Simulation summary

Task: estimate the PW6B95-D3(BJ)//ωB97X-D3(BJ) result for the product complex of the gas-phase reaction HCl + Si(OH)3(Si(OH)3) → SiH(OH)3 + SiCl(OH)3 (singlet; second reactant: a molecular model of an oxygen vacancy, which is an Si-Si bond; surface modeled: silica) (remark: not checked against measurements).
Answer: ΔH(298 K) relative to separated reactants -159.3 kJ/mol

Q: What does DD-RSH-CAM give for silicon-site lead in α-N₄Si₃ (6c Wyckoff site, 4 N neighbors, mean distance 1.74 Å) (remark: this charge state isn't settled)?
A: The shortest Pb–N bond length, q = -2 is 2.24 angstrom and the off-center displacement of Pb (charge state -2) is 1.93 angstrom.